Computed values

DFT (r2SCAN) gives AlRhLa (#62) a bulk modulus B of 90 GPa.
DFT (r2SCAN) predicts that Al3V2Ti4C3 (#15) has a bulk modulus B of 159 GPa.
DFT (r2SCAN) gives LaAu6Ga4 (P-6m2) a bulk modulus B of 114 GPa.
DFT (r2SCAN) gives Zn5WTi6 (#65) a bulk modulus B of 130 GPa.
r2SCAN+U gives V2LaCaO6 (#6) a bulk modulus B of 186 GPa.
r2SCAN+U predicts that MnZnGeO4 (#62) has a bulk modulus B of 128 GPa.
r2SCAN+rVV10 gives LaAuSnTe3 (P21/m) a bulk modulus B of 40 GPa.
DFT (r2SCAN) predicts that AgVSb (#129) has a bulk modulus B of 74 GPa.
DFT (r2SCAN) predicts that Mn12Th2P7 (#174) has a bulk modulus B of 95 GPa.
DFT (r2SCAN) predicts that SrCaMg2Au4 (R-3m) has a bulk modulus B of 51 GPa.
DFT (r2SCAN) predicts that Ir3RhNb2 (#65) has a bulk modulus B of 297 GPa.
DFT (r2SCAN) gives GaCuYLa (#216) a bulk modulus B of 63 GPa.